Calculated properties

## Ba(N3)Cl (space group I-4m2)
r²SCAN results
D_calc: 3.07 g/cm^3
energy relative to the most stable decomposition products: 91 meV per atom
atomization energy per atom: 4.54 eV/atom

## TlGeCl3 (space group R3c)
r²SCAN results
D_calc: 4.17 g/cm^3
energy relative to the most stable decomposition products: 25 meV per atom
atomization energy per atom: 3.01 eV/atom

## HgO (space group I4/mmm)
r2SCAN+rVV10 results
D_calc: 12.73 g/cm^3
energy relative to the most stable decomposition products: 133 meV per atom
atomization energy per atom: 2.11 eV/atom
density of states at the Fermi level: 0.23 per eV per atom
experimental value: HgO (Pnma): cohesive energy 401.32 kJ/mol (enthalpy of atomisation at 298.15 K); HgO (montroydite, orthorhombic, Pnma): density 11.1 g/cm³ (277 K)

## YCuSi (space group P63/mmc)
GGA-PBEsol results
D_calc: 5.55 g/cm^3
density of states at the Fermi level: 0.44 per eV per atom

## AgAsS2 (space group C2/c)
r²SCAN results
D_calc: 4.97 g/cm^3
atomization energy per atom: 3.05 eV/atom
experimental value: AgAsS2 (smithite, C2/c): density 4.88 g/cm³ (directly measured on mineral)

## Y2CuAg2 (space group I4/mmm)
r²SCAN results
D_calc: 7.19 g/cm^3
energy relative to the most stable decomposition products: 47 meV per atom
atomization energy per atom: 3.83 eV/atom
density of states at the Fermi level: 0.70 per eV per atom

## InGa2Se3 (space group Cm)
r2SCAN+rVV10 results
D_calc: 5.19 g/cm^3
energy relative to the most stable decomposition products: 12 meV per atom
atomization energy per atom: 3.46 eV/atom

## ThCO4 (space group I41/amd)
r²SCAN results
D_calc: 7.31 g/cm^3
energy relative to the most stable decomposition products: 255 meV per atom
atomization energy per atom: 6.73 eV/atom

## KNb3Sn2Bi2 (space group Fmmm)
r²SCAN results
D_calc: 7.61 g/cm^3
energy relative to the most stable decomposition products: 5 meV per atom
atomization energy per atom: 4.15 eV/atom
density of states at the Fermi level: 0.29 per eV per atom

## TaWO5(ClO2) (space group P-1)
r2SCAN+rVV10 results
D_calc: 6.17 g/cm^3
energy relative to the most stable decomposition products: 114 meV per atom
atomization energy per atom: 5.75 eV/atom

## La3PSe3 (space group Pm-3m)
r2SCAN+rVV10 results
D_calc: 5.18 g/cm^3
energy relative to the most stable decomposition products: 151 meV per atom
atomization energy per atom: 5.53 eV/atom

## LiGeBO4 (space group I-4)
r²SCAN results
D_calc: 3.67 g/cm^3
energy relative to the most stable decomposition products: -16 meV per atom
atomization energy per atom: 5.55 eV/atom

## CsCuIn2S4 (space group P-4m2)
r2SCAN+rVV10 results
D_calc: 4.62 g/cm^3
energy relative to the most stable decomposition products: 25 meV per atom
atomization energy per atom: 3.71 eV/atom

## LiZn7 (space group Fm-3m)
r²SCAN results
D_calc: 6.86 g/cm^3
energy relative to the most stable decomposition products: 70 meV per atom
atomization energy per atom: 1.52 eV/atom
density of states at the Fermi level: 0.25 per eV per atom

## kappa-Ga2O3 (space group Pna21)
r²SCAN results
D_calc: 6.13 g/cm^3
energy relative to the most stable decomposition products: 16 meV per atom
atomization energy per atom: 4.91 eV/atom
experimental value: Ga2O3 (C2/m): cohesive energy 4.94 eV per atom (heats of formation); Ga2O3 (hexagonal): density 6440 kg/m³

## ZrTi2O6 (space group Imma)
r²SCAN results
D_calc: 4.65 g/cm^3
energy relative to the most stable decomposition products: 50 meV per atom
atomization energy per atom: 6.98 eV/atom
experimental value: ZrTi2O6 (srilankite, Pbcn): density 4.77 g/cm³